Cr₂Te₂BrI, free-standing 2D crystal | r2SCAN | density of states within about 0.4 eV of the Fermi level: 0.175 states/eV per atom | spin polarisation near the Fermi level: 66.95 % | largest spin moment on one atom: 3.264 μB
GeSb₂Se₂Te₂ [R3̄m] | MACE-MPA-0 (machine-learned potential) | bulk modulus: 44 GPa